Computed values

[r²SCAN+U] orthorhombic NiFe₂O₄ (NFO) (space group Ima2): density = 5.28 g/cc, energy above the convex hull of competing phases = 28 meV/atom [experiment: NiFe2O4 (Fd-3m): density 5.38 g/cm³ (theoretical (fully dense) density)]
[r²SCAN+rVV10] triclinic GeAs₂S₅ (space group P1̄): density = 3.28 g/cc, energy above the convex hull of competing phases = 11 meV/atom, cohesion energy = 3.44 eV per atom
[r²SCAN+rVV10] monoclinic mercury zinc oxide (Hg₂Zn₃O₅) (space group Pc): density = 8.41 g/cc, energy above the convex hull of competing phases = 27 meV/atom, cohesion energy = 3.23 eV per atom
[r2SCAN] monoclinic Fe₄Mn₃CrTi₃Zr (space group Cm): density = 6.61 g/cc, energy above the convex hull of competing phases = 32 meV/atom, cohesion energy = 4.44 eV per atom, density of states at the Fermi energy = 0.54 per eV per atom
[r2SCAN] tetragonal thallium calcium nitride (TlCa₃N₃) (space group P4/mmm): density = 5.11 g/cc, energy above the convex hull of competing phases = 164 meV/atom, cohesion energy = 3.82 eV per atom, density of states at the Fermi energy = 0.24 per eV per atom
[r²SCAN+rVV10] AlZrMoS5 (space group R3m): density = 3.98 g/cc, energy above the convex hull of competing phases = 40 meV/atom, cohesion energy = 5.21 eV per atom, density of states at the Fermi energy = 0.30 per eV per atom
[r2SCAN] orthorhombic cadmium cobalt oxide (Cd₂CoO₄) (space group Fddd): density = 6.19 g/cc, energy above the convex hull of competing phases = 133 meV/atom, cohesion energy = 3.69 eV per atom
[r2SCAN] orthorhombic gallium zirconium oxide (Ga₂ZrO₅) (space group Cmcm): density = 5.34 g/cc, energy above the convex hull of competing phases = 98 meV/atom, cohesion energy = 5.81 eV per atom
[r²SCAN+rVV10] monoclinic titanium silver gold phosphide (TiAgAu₂P₅) (space group Pm): density = 7.53 g/cc, energy above the convex hull of competing phases = 119 meV/atom, cohesion energy = 3.98 eV per atom, density of states at the Fermi energy = 0.26 per eV per atom
[r2SCAN] tetragonal GaMnPt₂: density = 14.60 g/cc, energy above the convex hull of competing phases = 31 meV/atom, cohesion energy = 5.06 eV per atom, density of states at the Fermi energy = 0.28 per eV per atom
[r²SCAN+U] Sr3CrF8 (space group Immm): density = 4.29 g/cc
[r2SCAN] monoclinic Rh₂SiSe₅ (space group P2/m): density = 6.01 g/cc, energy above the convex hull of competing phases = -29 meV/atom, cohesion energy = 4.09 eV per atom
[r2SCAN] orthorhombic intermetallic Mn₃Pd₂ (space group Immm): density = 8.52 g/cc, energy above the convex hull of competing phases = 28 meV/atom, cohesion energy = 3.98 eV per atom, density of states at the Fermi energy = 0.42 per eV per atom
[r2SCAN] orthorhombic barium magnesium telluride (Ba₂MgTe₃) (space group Pnma): density = 4.95 g/cc, cohesion energy = 3.85 eV per atom
[r²SCAN+rVV10] MnSc2HfSe6 (space group P-31m): density = 5.60 g/cc, energy above the convex hull of competing phases = 18 meV/atom, cohesion energy = 5.10 eV per atom
[PBEsol] NiPd2Cu (space group P4/mmm): density = 10.87 g/cc, energy above the convex hull of competing phases = 41 meV/atom, density of states at the Fermi energy = 0.92 per eV per atom